spinel CdGa2O4 (space group No. 227) by r²SCAN, averaged at 300 K => mean hole effective mass mh* 1.72 m_0
CsCl-type LuCd (space group No. 221) by r²SCAN => r2SCAN electron-phonon resistivity at 300 K in the lowest-resistivity direction 15.65 μΩ-cm